First-principles data

[r2SCAN] Sc8O7 in P-3m1: net spin moment = 0.00 μ_B/atom
[r2SCAN] CaAcSb2 in P63/mmc: net spin moment = 0.00 μ_B/atom